Simulation summary

r2SCAN meta-GGA run on Fe diffusion along the Σ5 (210)[001] symmetric tilt grain boundary in fcc Cu (remark: this method missed its lab check; may depend on the cell's width) finished: migration barrier of the pair of substitutional Fe and a vacancy on Cu sites (along [001]) = 0.51 eV, migration barrier of the pair of substitutional Fe and a vacancy on Cu sites (along [1-20]) = 0.53 eV, migration barrier of the Fe interstitial or interstitialcy (along [1-20]) = 1.09 eV